1. K₂TlInO₄ [R-3m, rhombohedral]: r²SCAN mass density 6.35 g cm⁻³, energy relative to competing phases 9 meV/atom, cohesive energy (E_coh) 3.67 eV per atom
2. Sb₂SiSe₇ [P-1, triclinic]: r2SCAN+rVV10 E_form -0.22 eV per atom
3. GaB [P-1, triclinic]: r²SCAN volume per atom 12.7 Å³/atom
4. MnSnVO₆ [P2₁/c, monoclinic]: r2SCAN+U (remark: the magnetic order is undecided) highest magnetic moment on any atom 3.34 Bohr magnetons, magnetization 0.44 T, energy change from FM to the most stable non-FM ordering 0.0 meV per magnetic atom
5. Cd₄Sb₂O₉ [P-3c1, trigonal], start: r²SCAN: GW (G₀W₀@r2SCAN) calculated band gap 2.49 eV
6. V₂OS₃ [C2/m, monoclinic]: r2SCAN+rVV10 net magnetic moment μ 0.33 Bohr magnetons per atom
7. CuCr4VS8 [Pmma]: r²SCAN bulk modulus K 97 GPa
8. Ag₂CuAsS₄ [I-42m, tetragonal]: derived from AFQMC on cohesion (with the RPA's size correction) cohesive energy gain due to electron correlation 1.87 eV per atom
9. Al₄TiO₈ (10-11) surface [R-3m, rhombohedral]: r²SCAN specific surface energy 0.75 J/m²
10. Na3BO3 [P63/m]: r²SCAN modulus of elasticity in shear 29 GPa, modulus of elasticity 75 GPa
11. Na₂LiMnAs₂ [Ibam, orthorhombic]: r²SCAN net magnetic moment μ 0.67 Bohr magnetons per atom
12. Ni₂SiO₅ [P-1, triclinic]: r2SCAN+U volume per atom 9.7 Å³/atom
13. Mn₂GeVTe₂ [Cmcm, orthorhombic]: r2SCAN+rVV10 E_form -0.32 eV per atom
14. MnPt2 [I4/mmm], (107) surface: r²SCAN work function Φ 5.04 eV
15. Li₄Si₃(BF₄)₄F₁₂ [I-43m, cubic]: r²SCAN bulk modulus K 21 GPa
16. LaYH₄ [R-3m, rhombohedral]: r²SCAN modulus of elasticity in shear 45 GPa, modulus of elasticity 111 GPa
17. Co₂MnO₅(OH) [Pmn2₁, orthorhombic], (001) surface: r²SCAN specific surface energy 1.19 J/m²
18. Ni₂Pd₆Te [Immm, orthorhombic]: r²SCAN mass density 10.93 g cm⁻³, cohesive energy (E_coh) 4.07 eV per atom, Fermi-level density of states 0.593 per eV per atom
19. Nb₂O₅ [Pbam, orthorhombic], treated as non-magnetic: r²SCAN mass density 5.12 g cm⁻³, cohesive energy (E_coh) 6.72 eV per atom; vs expt.: Nb2O5 (phase not stated): density = 4.47 g/cm³, cohesive energy = 6.79 eV per atom
20. ScTi3O6 [C2/c]: r2SCAN+U E_form -3.30 eV per atom
21. SrCu₄O₃ [Cm, monoclinic]: r²SCAN net magnetic moment μ 0.00 Bohr magnetons per atom
22. Nb₃InBi [P4mm, tetragonal]: r2SCAN+rVV10 (remark: the magnetic order is undecided) net magnetic moment μ 0.00 Bohr magnetons per atom
23. Zr₄C₃ [I4₁/acd, tetragonal]: r²SCAN mass density 6.33 g cm⁻³, energy relative to competing phases -5 meV/atom, cohesive energy (E_coh) 7.45 eV per atom, Fermi-level density of states 0.36 per eV per atom
24. Ca₅CAs₂ [Pbam, orthorhombic]: r²SCAN volume per atom 24.0 Å³/atom